DFT results

r2SCAN+rVV10 predicts that a Ga atom occupying a Sb lattice site in stibnite Sb2S3 in Pnma (on the 4c site with 5 S neighbours at a mean 2.70 Å) has a Bader charge of the Ga atom in charge state 0 of 1.33 e and a Bader charge of the Ga atom in charge state -2 of 0.65 e.

r2SCAN+rVV10 predicts that a top Ga atom (originally bonded to 5 F) carrying 3 SCH3 (the surface has 3 F fewer) on fivefold site of GaF3(01-12) (2.01 nm² cell) (remark: a state may be metastable) has a Bader net atomic charge (NAC) of Ga of 1.53 e, a total ligand charge by Bader partitioning of -0.78 e, a Ga atom outward displacement of 2.99 Å and a Nb(Ga–surface), remaining of 0.